| Crystal | Space group | System | Theory | Calculated smallest direct gap [eV] |
|---|---|---|---|---|
| Ag2CdGeS3Se | #8 | - | LC-ωPBE | 6.207 |
| Hg3S4TeZn2 | #160 | - | DFT-HSE06 | 0.511 |
| AgO5PZr | #15 | - | DFT-r2SCAN | 3.446 |
| GaInMgO4 | #74 | - | r²SCAN+D4 | 2.977 |
| SSeTe2Zn4 | #38 | - | OFR2 | 1.119 |
| S10Sn3Zr2 | #164 | - | r²SCAN+rVV10 | 1.866 |
| Ge2HfO8Pb | #47 | - | r²SCAN+rVV10 | 1.132 |
| Al2As5In3 | #119 | fixed In3Al2P5 cell | DFT-HSE06 | 1.665 |